Computed values

| Crystal | Space group | Case | Theory | Remark | m$_{e}$* [m0] |
|---|---|---|---|---|---|
| In2TeSe | Cm | sheet, 1 layer | PBEsol+D3 | - | 0.17 |
| cubic Na$_{2}$BiNbO$_{6}$ | #225 | - | DFT-PBEsol | - | 0.27 |
| monoclinic Li$_{4}$H$_{3}$O$_{3}$Cl | #11 | - | DFT-PBE | - | 0.61 |
| monoclinic ordered YSc$_{0.5}$In$_{0.5}$Al$_{4}$N$_{6}$ | #8 | - | DFT-PBE | - | 0.40 |
| Rb2TaNbO6 | I4mm | - | DFT-PBE | doubtful | 0.51 |
| monoclinic Mo$_{2}$WSe$_{3}$Te$_{3}$ | #8 | - | DFT (LDA) | doubtful | 0.56 |
| hexagonal PbCdSSe | #186 | - | DFT-r2SCAN | - | 0.32 |
| BaSrZrSnO6 | I-4 | - | DFT-r2SCAN | - | 0.51 |
| Sc3AlIn2N6 | Pmm2 | - | DFT-PBEsol | doubtful | 0.44 |
| monoclinic Na$_{3}$YIn$_{2}$S$_{6}$ | #12 | - | DFT-PBEsol | doubtful | 0.57 |
| orthorhombic Ge$_{2}$NBr | #31 | two-dimensional structure, 1 layer | rev-vdW-DF2 | - | 0.28 |
| orthorhombic ordered SnS$_{0.5}$Se$_{0.5}$ | #26 | two-dimensional structure, 3 layers | DFT (LDA) | - | 0.15 |
| rhombohedral Bi$_{2}$Te$_{2}$Se | #166 | two-dimensional structure, 1 layer | PBE+D3(BJ) | - | 0.09 |
| GaS | R-3m | sheet, 1 layer | PBE+D4 | - | 0.22 |
| cubic ordered Ba$_{0.5}$Sr$_{0.5}$HfO$_{3}$ | #225 | - | DFT-r2SCAN | - | 0.49 |
| monoclinic GeCSi$_{10}$ | #8 | - | DFT-PBEsol | doubtful: the gap is so narrow that the bands may be inverted | 0.30 |